Li2SrAg2P2 (space group R-3m); DFT-PBEsol (remark: without LO-TO splitting); highest-frequency Γ mode without LO–TO splitting: 384 1/cm
BaSrBiAt (space group R3m, rhombohedral); PET-MAD-S 1.6 (machine-learned potential) (remark: without LO-TO splitting); highest-frequency Γ mode without LO–TO splitting: 119 1/cm
PtNi2Cu3 (space group Cm); DFT (r2SCAN) (remark: without LO-TO splitting); highest-frequency Γ mode without LO–TO splitting: 271 1/cm
TiAg₂ (space group P6/mmm, hexagonal); PET-OMAD-S (machine-learned potential) (remark: without LO-TO splitting); highest-frequency Γ mode without LO–TO splitting: 199 1/cm
Co₂Ag₃Al₃ (space group Cm, monoclinic); DFT-PBEsol (remark: without LO-TO splitting); highest-frequency Γ mode without LO–TO splitting: 324 1/cm
RuNi3Cu2 (space group P3m1); DFT (r2SCAN) (remark: doubtful; without LO-TO splitting); highest-frequency Γ mode without LO–TO splitting: 281 1/cm
TlPbBr₃ (space group Cmcm, orthorhombic); PET-OMat-S (machine-learned potential) (remark: without LO-TO splitting); highest-frequency Γ mode without LO–TO splitting: 130 1/cm
Ta5Rh4Pd (space group P4/mmm); PET-OMat-S (machine-learned potential) (remark: without LO-TO splitting); highest-frequency Γ mode without LO–TO splitting: 183 1/cm
HgZn4S3Te2 (space group Cm); DFT-PBEsol (remark: without LO-TO splitting); highest-frequency Γ mode without LO–TO splitting: 319 1/cm
CsCuAs (space group C2/m); DFT-PBEsol (remark: without LO-TO splitting); highest-frequency Γ mode without LO–TO splitting: 309 1/cm
CaHgBr₂ (space group R-3m, rhombohedral); DFT (LDA) (remark: doubtful: it relaxed to a cell whose proportions differ from the given one's by over 8%; without LO-TO splitting); highest-frequency Γ mode without LO–TO splitting: 262 1/cm
Mg₂PdAl (space group P6₃/mmc, hexagonal); DFT-PBEsol (remark: without LO-TO splitting); highest-frequency Γ mode without LO–TO splitting: 323 1/cm
Sr₂OPo (space group P4/nmm, tetragonal); DFT-PBEsol (remark: without LO-TO splitting); highest-frequency Γ mode without LO–TO splitting: 382 1/cm
Ca₃PdGa₃Ge₂ (space group P-62m, hexagonal); DFT-PBEsol (remark: without LO-TO splitting); highest-frequency Γ mode without LO–TO splitting: 245 1/cm
MgAgBi (space group F-43m, cubic); DFT-PBEsol (remark: without LO-TO splitting); highest-frequency Γ mode without LO–TO splitting: 163 1/cm
In3Ga3SeTe5 (space group Cm); rVV10 (remark: without LO-TO splitting); highest-frequency Γ mode without LO–TO splitting: 236 1/cm